Fe10O11 [P-1]; r²SCAN+U; calculated electronic band gap 1.21 eV
Al2CS [I-42d]; DFT-HSE06; calculated electronic band gap 2.51 eV
Ca3SiO5 [P63mc]; evGW0; calculated electronic band gap 5.57 eV
LiCaP [Pnma]; DFT-HSE06; calculated electronic band gap 2.03 eV
hexagonal YGaO3 [P63cm]; an optimally tuned hybrid with spin-orbit coupling; calculated electronic band gap 5.51 eV
MgZnTe2 [I-42d]; DFT-HSE06; calculated electronic band gap 2.79 eV
AuInS2 [P63/mmc]; DFT-HSE06; calculated electronic band gap 1.82 eV
KZrSnF7 [Pmna], start: r²SCAN; GW (G0W0@r²SCAN); calculated electronic band gap 7.36 eV
Hf(SeO4)2 [Pnma]; DFT-HSE06; calculated electronic band gap 5.22 eV
ZrCu2Si2 [I4/mmm]; DFT-r2SCAN; calculated electronic band gap 0.00 eV
2H-LiNbSe2; DFT-HSE06; calculated electronic band gap 1.01 eV
wurtzite AlN; DD-RSH-CAM; calculated electronic band gap 6.47 eV [experiment: band gap = 6.28 eV (hexagonal, 0 K)]
CdRh2S4 [Fd-3m]; DFT-r2SCAN; calculated electronic band gap 1.07 eV
Rb2MoO4 [C2/m]; DFT-HSE06; calculated electronic band gap 5.97 eV
Ca2CdSb2 [Pnma]; evGW0; calculated electronic band gap 0.95 eV
AuTl8 [I4/mmm]; DFT-PBEsol; calculated electronic band gap 0.00 eV